Relaxed structures from a DFT study of W at the coincidence interface of Cu(111) with Ti(0001)

They can include metastable forms and reference structures, such as a clean host or a free molecule. Learned potentials proposed many of the starting structures, and made any amorphous part.

A slab (Cu84Ti36W, net moment 4.7 μB), relaxed in r2SCAN with the first 21 atoms held:
121
Lattice="7.5846 4.379 0 -7.5846 4.379 0 0 0 34.55" pbc="T T F"
Ti -0.796 1.485 13.37
Ti -3.325 2.944 13.371
Ti 1.732 2.944 13.371
Ti -5.853 4.404 13.387
Ti -0.796 4.404 13.387
Ti 4.26 4.404 13.387
Ti -3.324 5.863 13.37
Ti 1.732 5.863 13.37
Ti -0.796 7.323 13.371
Cu -2.06 2.221 15.617
Cu 0.474 2.211 15.617
Cu 2.997 2.221 15.617
Cu -3.33 4.401 15.617
Cu 1.726 4.401 15.617
Cu 6.783 4.401 15.617
Cu -2.054 6.59 15.617
Cu 0.468 6.6 15.617
Cu 3.002 6.59 15.617
Cu -5.853 4.404 15.825
Cu -0.796 4.404 15.825
Cu 4.26 4.404 15.825
W 1.542 4.836 4.835
Ti -2.46 1.483 6.412
Ti 2.575 1.555 6.414
Ti 0.153 3.064 6.383
Ti 2.504 7.126 6.362
Ti -2.453 7.324 6.406
Ti 0.052 0.06 6.491
Ti -2.504 4.399 6.517
Ti 0.091 5.856 6.589
Ti 2.64 4.389 6.86
Ti -0.801 1.556 8.646
Ti -3.385 2.869 8.648
Ti -5.774 4.368 8.613
Ti -0.776 4.37 8.723
Ti -3.336 5.94 8.655
Ti -0.82 7.329 8.705
Ti 1.67 2.83 8.797
Ti 4.412 4.401 8.762
Ti 1.696 5.946 8.883
Ti -2.487 1.474 11.141
Ti -7.511 4.406 11.111
Ti -2.474 4.393 11.133
Ti 2.615 4.382 11.122
Ti -5.011 2.977 11.152
Ti 0.031 2.972 11.152
Ti 5.103 2.954 11.151
Ti -5.017 5.833 11.154
Ti 0.007 5.845 11.167
Cu -0.792 1.486 17.744
Cu -3.321 5.865 17.744
Cu 1.736 5.865 17.744
Cu 1.736 1.505 17.785
Cu -4.569 3.666 17.784
Cu -2.073 3.666 17.786
Cu 0.487 3.666 17.784
Cu 2.983 3.666 17.786
Cu 5.544 3.666 17.784
Cu -0.792 5.884 17.784
Cu 4.264 5.884 17.785
Cu 0.455 8.045 17.786
Cu 0.47 0.758 19.836
Cu -0.792 2.943 19.835
Cu 4.264 2.943 19.835
Cu -4.583 5.137 19.836
Cu -2.058 5.137 19.836
Cu 0.474 5.137 19.836
Cu 2.998 5.137 19.836
Cu 5.53 5.137 19.835
Cu 1.736 7.322 19.836
Cu -3.321 2.947 19.853
Cu 1.736 2.946 19.853
Cu -0.793 7.325 19.854
Cu -2.056 2.215 21.907
Cu 0.47 2.216 21.906
Cu 3.001 2.215 21.907
Cu -5.849 4.405 21.902
Cu -3.321 4.407 21.907
Cu -0.793 4.405 21.902
Cu 1.735 4.407 21.907
Cu 4.264 4.405 21.902
Cu 6.792 4.407 21.907
Cu -2.058 6.594 21.906
Cu 0.472 6.594 21.907
Cu 2.998 6.594 21.906
Cu -0.79 1.488 23.973
Cu 1.738 1.488 23.971
Cu -4.582 3.678 23.971
Cu -2.054 3.677 23.971
Cu 0.474 3.678 23.971
Cu 3.002 3.677 23.971
Cu 5.53 3.678 23.971
Cu -3.318 5.867 23.973
Cu -0.79 5.867 23.97
Cu 1.738 5.867 23.973
Cu 4.266 5.867 23.971
Cu 0.474 8.056 23.971
Cu 0.477 0.76 26.03
Cu -3.315 2.949 26.03
Cu -0.787 2.949 26.03
Cu 1.741 2.949 26.03
Cu 4.269 2.949 26.03
Cu -4.579 5.139 26.03
Cu -2.051 5.139 26.03
Cu 0.477 5.139 26.03
Cu 3.005 5.139 26.03
Cu 5.533 5.139 26.03
Cu -0.787 7.328 26.03
Cu 1.741 7.328 26.03
Cu -2.051 2.219 28.072
Cu 0.477 2.219 28.072
Cu 3.005 2.219 28.072
Cu -5.844 4.409 28.072
Cu -3.315 4.409 28.072
Cu -0.787 4.409 28.072
Cu 1.741 4.409 28.072
Cu 4.269 4.409 28.072
Cu 6.797 4.409 28.072
Cu -2.051 6.598 28.072
Cu 0.477 6.598 28.072
Cu 3.005 6.598 28.072

A slab (Cu84Ti36W, net moment 6.4 μB), relaxed in r2SCAN with the first 21 atoms held:
121
Lattice="7.5846 4.379 0 -7.5846 4.379 0 0 0 34.55" pbc="T T F"
Ti -0.796 1.485 13.37
Ti -3.325 2.944 13.371
Ti 1.732 2.944 13.371
Ti -5.853 4.404 13.387
Ti -0.796 4.404 13.387
Ti 4.26 4.404 13.387
Ti -3.324 5.863 13.37
Ti 1.732 5.863 13.37
Ti -0.796 7.323 13.371
Cu -2.06 2.221 15.617
Cu 0.474 2.211 15.617
Cu 2.997 2.221 15.617
Cu -3.33 4.401 15.617
Cu 1.726 4.401 15.617
Cu 6.783 4.401 15.617
Cu -2.054 6.59 15.617
Cu 0.468 6.6 15.617
Cu 3.002 6.59 15.617
Cu -5.853 4.404 15.825
Cu -0.796 4.404 15.825
Cu 4.26 4.404 15.825
W 1.259 3.763 4.848
Ti -2.481 1.488 6.379
Ti 2.477 1.657 6.376
Ti 0.123 5.734 6.374
Ti -2.44 7.308 6.45
Ti -4.995 2.92 6.469
Ti -7.546 4.361 6.451
Ti -2.469 4.382 6.471
Ti 0.044 2.912 6.728
Ti 2.6 4.392 6.731
Ti -5.833 4.467 8.627
Ti -3.388 5.882 8.628
Ti -0.852 1.419 8.727
Ti -3.294 2.894 8.657
Ti 4.346 4.421 8.726
Ti -0.769 7.275 8.655
Ti -0.817 4.48 8.755
Ti 1.677 5.924 8.757
Ti 1.757 2.899 8.893
Ti -2.488 1.466 11.146
Ti -5.02 2.969 11.147
Ti 0.006 2.956 11.146
Ti 5.091 2.951 11.127
Ti -7.514 4.401 11.127
Ti -2.472 4.413 11.147
Ti 2.608 4.428 11.146
Ti -5.005 5.828 11.151
Ti 0.042 5.838 11.151
Cu -0.792 1.486 17.743
Cu -3.32 5.865 17.743
Cu 1.736 5.865 17.743
Cu 1.736 1.506 17.785
Cu -4.569 3.666 17.784
Cu -2.073 3.666 17.786
Cu 0.488 3.666 17.785
Cu 2.983 3.666 17.786
Cu 5.544 3.666 17.784
Cu -0.792 5.885 17.785
Cu 4.264 5.884 17.784
Cu 0.455 8.046 17.786
Cu 0.47 0.758 19.836
Cu -0.792 2.943 19.836
Cu 4.264 2.943 19.836
Cu -4.583 5.137 19.835
Cu -2.058 5.137 19.836
Cu 0.474 5.137 19.835
Cu 2.998 5.137 19.836
Cu 5.53 5.137 19.835
Cu 1.736 7.322 19.835
Cu -3.321 2.947 19.853
Cu 1.736 2.946 19.853
Cu -0.792 7.325 19.854
Cu -2.056 2.215 21.907
Cu 0.47 2.216 21.906
Cu 3.001 2.215 21.907
Cu -5.849 4.405 21.902
Cu -3.321 4.407 21.907
Cu -0.793 4.405 21.902
Cu 1.735 4.407 21.907
Cu 4.264 4.405 21.902
Cu 6.792 4.407 21.907
Cu -2.058 6.594 21.906
Cu 0.473 6.594 21.907
Cu 2.998 6.595 21.906
Cu -0.79 1.488 23.973
Cu 1.738 1.487 23.971
Cu -4.582 3.678 23.971
Cu -2.054 3.677 23.971
Cu 0.474 3.678 23.971
Cu 3.002 3.677 23.971
Cu 5.53 3.678 23.971
Cu -3.318 5.867 23.973
Cu -0.79 5.867 23.971
Cu 1.738 5.867 23.973
Cu 4.266 5.867 23.971
Cu 0.474 8.056 23.971
Cu 0.477 0.76 26.03
Cu -3.315 2.949 26.03
Cu -0.787 2.949 26.03
Cu 1.741 2.949 26.03
Cu 4.269 2.949 26.03
Cu -4.579 5.139 26.03
Cu -2.051 5.139 26.03
Cu 0.477 5.139 26.03
Cu 3.005 5.138 26.03
Cu 5.533 5.139 26.03
Cu -0.787 7.328 26.03
Cu 1.741 7.328 26.03
Cu -2.051 2.219 28.072
Cu 0.477 2.219 28.072
Cu 3.005 2.219 28.072
Cu -5.844 4.409 28.072
Cu -3.315 4.409 28.072
Cu -0.787 4.409 28.072
Cu 1.741 4.409 28.072
Cu 4.269 4.409 28.072
Cu 6.797 4.409 28.072
Cu -2.051 6.598 28.072
Cu 0.477 6.598 28.072
Cu 3.005 6.598 28.072

A slab (Cu83Ti36W, net moment 9.8 μB), relaxed in r2SCAN with the first 21 atoms held:
120
Lattice="7.5846 4.379 0 -7.5846 4.379 0 0 0 34.55" pbc="T T F"
Ti -0.796 1.485 13.37
Ti -3.325 2.944 13.371
Ti 1.732 2.944 13.371
Ti -5.853 4.404 13.387
Ti -0.796 4.404 13.387
Ti 4.26 4.404 13.387
Ti -3.324 5.863 13.37
Ti 1.732 5.863 13.37
Ti -0.796 7.323 13.371
Cu -2.06 2.221 15.617
Cu 0.474 2.211 15.617
Cu 2.997 2.221 15.617
Cu -3.33 4.401 15.617
Cu 1.726 4.401 15.617
Cu 6.783 4.401 15.617
Cu -2.054 6.59 15.617
Cu 0.468 6.6 15.617
Cu 3.002 6.59 15.617
Cu -5.853 4.404 15.825
Cu -0.796 4.404 15.825
Cu 4.26 4.404 15.825
Ti 0.043 0.024 6.497
Ti -2.479 1.487 6.496
Ti -5.007 2.941 6.493
Ti 0.049 2.941 6.493
Ti -2.485 4.403 6.497
Ti 2.572 4.403 6.497
Ti -5.007 5.866 6.496
Ti 0.049 5.866 6.496
Ti -2.48 7.32 6.493
Ti -0.795 1.486 8.696
Ti -3.326 2.944 8.697
Ti 1.731 2.944 8.697
Ti -5.85 4.401 8.691
Ti -0.794 4.401 8.691
Ti 4.262 4.402 8.691
Ti -3.324 5.865 8.697
Ti 1.733 5.865 8.697
Ti -0.798 7.322 8.697
Ti -2.49 1.468 11.146
Ti -5.018 2.96 11.146
Ti 0.038 2.96 11.144
Ti 5.094 2.96 11.147
Ti -7.519 4.402 11.145
Ti -2.462 4.402 11.145
Ti 2.594 4.401 11.146
Ti -5.019 5.848 11.146
Ti 0.037 5.847 11.146
Cu -0.793 1.486 17.741
Cu -3.322 5.864 17.745
Cu 1.734 5.865 17.745
Cu 1.733 1.506 17.782
Cu -4.569 3.666 17.786
Cu -2.074 3.666 17.784
Cu 0.487 3.663 17.782
Cu 2.981 3.665 17.783
Cu 5.542 3.665 17.786
Cu -0.793 5.884 17.786
Cu 4.262 5.883 17.786
Cu 0.454 8.045 17.784
Cu 0.469 0.758 19.834
Cu -0.792 2.943 19.834
Cu 4.263 2.944 19.836
Cu -4.587 5.139 19.834
Cu -2.059 5.136 19.836
Cu 0.473 5.133 19.834
Cu 2.998 5.136 19.837
Cu 5.533 5.139 19.834
Cu 1.735 7.322 19.836
Cu -3.32 2.947 19.854
Cu 1.735 2.946 19.851
Cu -0.792 7.326 19.854
Cu -2.057 2.22 21.907
Cu 0.472 2.216 21.897
Cu 3.004 2.22 21.907
Cu -5.85 4.402 21.902
Cu -3.328 4.413 21.903
Cu -0.796 4.407 21.902
Cu 1.74 4.408 21.907
Cu 4.274 4.411 21.899
Cu 6.795 4.404 21.907
Cu -2.057 6.595 21.908
Cu 0.474 6.585 21.903
Cu 2.999 6.595 21.908
Cu -0.794 1.486 23.952
Cu 1.743 1.486 23.952
Cu -4.588 3.679 23.981
Cu -2.07 3.688 23.965
Cu 0.474 3.683 23.952
Cu 3.019 3.687 23.963
Cu 5.537 3.679 23.98
Cu -3.322 5.873 23.983
Cu -0.792 5.862 23.981
Cu 1.742 5.86 23.983
Cu 4.271 5.872 23.98
Cu 0.476 8.038 23.965
Cu 0.476 0.742 25.994
Cu -3.326 2.957 26.048
Cu -0.803 2.957 25.994
Cu 1.755 2.958 25.994
Cu 4.278 2.958 26.047
Cu -4.591 5.144 26.047
Cu -2.064 5.142 26.047
Cu 0.475 5.127 26.047
Cu 3.016 5.142 26.047
Cu 5.542 5.144 26.048
Cu -0.786 7.316 26.048
Cu 1.737 7.316 26.047
W 0.475 2.219 28.038
Cu -2.077 2.224 28.129
Cu 3.027 2.225 28.127
Cu -5.839 4.385 28.127
Cu -3.321 4.41 28.108
Cu -0.806 4.425 28.127
Cu 1.757 4.426 28.127
Cu 4.271 4.41 28.11
Cu 6.788 4.385 28.129
Cu -2.053 6.598 28.102
Cu 0.475 6.593 28.108
Cu 3.003 6.597 28.102

A slab (Cu84Ti36W, net moment 6.4 μB), relaxed in r2SCAN with the first 21 atoms held:
121
Lattice="7.5846 4.379 0 -7.5846 4.379 0 0 0 34.55" pbc="T T F"
Ti -0.796 1.485 13.37
Ti -3.325 2.944 13.371
Ti 1.732 2.944 13.371
Ti -5.853 4.404 13.387
Ti -0.796 4.404 13.387
Ti 4.26 4.404 13.387
Ti -3.324 5.863 13.37
Ti 1.732 5.863 13.37
Ti -0.796 7.323 13.371
Cu -2.06 2.221 15.617
Cu 0.474 2.211 15.617
Cu 2.997 2.221 15.617
Cu -3.33 4.401 15.617
Cu 1.726 4.401 15.617
Cu 6.783 4.401 15.617
Cu -2.054 6.59 15.617
Cu 0.468 6.6 15.617
Cu 3.002 6.59 15.617
Cu -5.853 4.404 15.825
Cu -0.796 4.404 15.825
Cu 4.26 4.404 15.825
W 1.268 5.037 4.848
Ti -2.438 1.496 6.448
Ti 0.125 3.07 6.375
Ti 2.478 7.147 6.377
Ti -2.48 7.317 6.379
Ti 0.04 0.066 6.452
Ti 2.591 1.507 6.468
Ti -2.469 4.423 6.471
Ti 2.603 4.413 6.735
Ti 0.046 5.893 6.724
Ti -3.387 2.922 8.628
Ti -5.83 4.34 8.627
Ti -0.77 1.532 8.656
Ti 4.348 4.386 8.727
Ti -3.294 5.913 8.658
Ti -0.851 7.386 8.726
Ti 1.678 2.88 8.759
Ti -0.815 4.327 8.754
Ti 1.754 5.908 8.894
Ti -2.494 1.475 11.128
Ti -5.004 2.977 11.15
Ti 5.098 2.961 11.145
Ti -7.514 4.403 11.126
Ti -2.472 4.39 11.147
Ti 2.609 4.375 11.145
Ti -5.021 5.837 11.148
Ti 0.005 5.85 11.148
Ti 0.044 2.968 11.15
Cu -0.792 1.486 17.744
Cu -3.321 5.865 17.744
Cu 1.736 5.865 17.744
Cu 1.736 1.505 17.784
Cu -4.569 3.666 17.784
Cu -2.073 3.666 17.786
Cu 0.488 3.666 17.784
Cu 2.983 3.666 17.786
Cu 5.544 3.666 17.784
Cu -0.792 5.885 17.784
Cu 4.264 5.884 17.784
Cu 0.455 8.045 17.786
Cu 0.47 0.758 19.836
Cu -0.792 2.943 19.835
Cu 4.264 2.943 19.835
Cu -4.583 5.137 19.835
Cu -2.058 5.137 19.835
Cu 0.474 5.137 19.836
Cu 2.998 5.137 19.836
Cu 5.53 5.137 19.835
Cu 1.736 7.322 19.835
Cu -3.321 2.946 19.853
Cu 1.736 2.946 19.853
Cu -0.793 7.325 19.853
Cu -2.056 2.215 21.907
Cu 0.47 2.215 21.906
Cu 3.001 2.215 21.907
Cu -5.849 4.405 21.902
Cu -3.321 4.407 21.907
Cu -0.793 4.405 21.902
Cu 1.735 4.407 21.907
Cu 4.264 4.405 21.902
Cu 6.792 4.407 21.907
Cu -2.058 6.594 21.906
Cu 0.472 6.594 21.907
Cu 2.998 6.594 21.906
Cu -0.79 1.488 23.972
Cu 1.738 1.488 23.971
Cu -4.582 3.678 23.97
Cu -2.054 3.677 23.971
Cu 0.474 3.678 23.971
Cu 3.002 3.677 23.971
Cu 5.53 3.678 23.971
Cu -3.318 5.867 23.972
Cu -0.79 5.867 23.97
Cu 1.738 5.867 23.972
Cu 4.266 5.867 23.971
Cu 0.474 8.056 23.971
Cu 0.477 0.76 26.03
Cu -3.315 2.949 26.03
Cu -0.787 2.949 26.03
Cu 1.741 2.949 26.03
Cu 4.269 2.949 26.03
Cu -4.579 5.139 26.03
Cu -2.051 5.139 26.03
Cu 0.477 5.139 26.03
Cu 3.005 5.139 26.03
Cu 5.533 5.139 26.03
Cu -0.787 7.328 26.03
Cu 1.741 7.328 26.03
Cu -2.051 2.219 28.072
Cu 0.477 2.219 28.072
Cu 3.005 2.219 28.072
Cu -5.844 4.409 28.072
Cu -3.315 4.409 28.072
Cu -0.787 4.409 28.072
Cu 1.741 4.409 28.072
Cu 4.269 4.409 28.072
Cu 6.797 4.409 28.072
Cu -2.051 6.598 28.072
Cu 0.477 6.598 28.072
Cu 3.005 6.598 28.072
